bare W(110) against amorphous Si3N4 having 4.3 NH2 and 4.3 NH sites per nm², initial uptake of tetrakis(ethylmethylamido)hafnium after the inhibitor acetic acid (100 Pa; a full layer wherever it stays), precursor gas at 10 Pa / transition-state theory on rev-vdW-DF2//r²SCAN+rVV10 (no better than guessing on published processes) (remark: this method missed its lab check on sticking probabilities; first steps on ideal surfaces, not a film's selectivity; one patch of a glass that a learned potential made; the slab has a lower form; this approach missed its lab check on selectivity; uptake on Si3N4 may be too low; uptake on W(110) is rough) / log10 of the uptake rate ratio of W(110) to Si3N4 at 150 °C -24.2 / log10 of the uptake rate ratio of W(110) to Si3N4 at 250 °C -19.7 / log10 of the uptake rate ratio of W(110) to Si3N4 at 350 °C -16.6